DFT results

formula, case, theory, remark, ¹⁷O NMR quadrupolar coupling parameter C_Q [MHz]
InGaZnO₄ with an amorphous structure, "O atom (bonded to 2 In and 1 Ga; 2.53 Å from the defect) at interstitial H (charge -1; as a hydroxyl; nearest metals In at 2.6 Å, Zn at 2.6 Å, Ga at 2.7 Å, Ga at 2.8 Å and In at 3.0 Å)", LAK on r2SCAN geometries, "such values missed their lab check; a learned potential made the glass; metals trap two of the electrons, and in HSE06 such forms are almost never as stable as charge +1; includes a lasting rearrangement of the glass", 5.00